DFT results

crystal  space group  case  functional  remark  result
wurtzite Al0.75Sc0.25N with Zr on 6.25% of the cation sites and compensating vacancies on 2.08% of the cation sites  -  (0001) film at +2% biaxial strain, one quasi-random Al32Sc12Zr3N48 cell  r2SCAN+rVV10  -  effective coordination number of Al 4.0; mean bond length of Al 1.917 Å; effective coordination number of Sc 4.2; mean bond length of Sc 2.110 Å; effective coordination number of Zr 4.5; mean bond length of Zr 2.118 Å
pristine surface of amorphous InGaZnO₄  -  Cl atom (bonded to B) of intact adsorbed BCl3, surface coverage 0.86 nm⁻²  HSE06 ΔSCF on r2SCAN+rVV10 geometries  not checked against measurements; one small patch, and a learned potential made the glass; partly dissociated, with a bond stretched by over 18%; at best metastable, as a reacted form is lower  core-level Cl 2p3/2 binding-energy shift (relative to Cl bonded to B in gaseous BCl3) -1.60 eV
(0001) surface of α-quartz (SiO₂) with 9.7 geminal silanol groups per nm²  -  Cl atom (in Cl3Hf; bonded to Hf; one of 3 alike) of the adsorbed product of the step O-H* + HfCl4 → O-HfCl3* + HCl, surface coverage 0.70 nm⁻²  r2SCAN on r2SCAN+rVV10 geometries  the product may have lower forms  Bader charge of Cl (ground state) -0.61 e; Bader charge of Cl (with the core hole, counting its charge) 0.11 e; adsorbate's gain of Bader electrons with the core hole (which overstates the charge transfer) 0.14; range of the initial-state Cl 2p3/2 shifts over the like atoms (highest less lowest) 0.31 eV
IrAl  Pm-3m  F trapped at a vacancy of Al, F next to 8 Ir and 6 Al, including the vacancy's formation, F taken from F2 gas, removed Al referred to the pure element  PBEsol on rescaled r2SCAN geometries  not checked against measurements; the real crystal is probably full of vacancies, unlike this ideal one  solution energy (without zero-point energy) 1.46 eV; solution energy (with zero-point energy from r2SCAN) 1.47 eV